{"formula": "cubic K3Sb", "sg": "Fm-3m, no. 225", "case": "at p = 2 GPa", "xc": "PET-OMAD-S (machine-learned potential)", "remark": "without LO-TO splitting", "maximum zone-center phonon frequency (no LO-TO splitting) [cm^-1]": 132}
{"formula": "MoWO6", "sg": "P4mm, no. 99", "case": "(001) in-plane biaxial strain of +2%", "xc": "GGA-PBE", "ΔE vs. the undeformed cell [meV/atom]": 13.63, "mean in-plane normal stress in the tension-positive convention [GPa]": 7.807}
{"formula": "Ta2O5", "sg": "Pmmn", "case": "+1.5% biaxial strain in the (001) plane", "xc": "GGA-PBEsol", "mh* (harmonic average over directions) [mₑ]": 2.219, "ΔE vs. the undeformed cell [meV/atom]": 10.30, "mean in-plane normal stress in the tension-positive convention [GPa]": 8.123}
{"formula": "Sn2Au2CuAg", "sg": "Immm, no. 71", "case": "(010) in-plane biaxial strain of +2%", "xc": "GGA-PBE", "distance from tin to the furthest atom in its first coordination sphere [Å]": 3.120, "strain perpendicular to the (010) plane [%]": -2.702}